Within r2SCAN on HSE06 geometries, a H_i-Ba_Hf pair in m-hafnium oxide (0 charge state, S = 1/2, symmetry close to C1) (remark: this charge is never the stable one) is found to have a spin population summed over all Ba atoms of 0.02 electrons, a spin population summed over all H atoms of 0.00 electrons, a spin population summed over all Hf atoms of -0.02 electrons and a spin population summed over all O atoms of 1.00 electrons.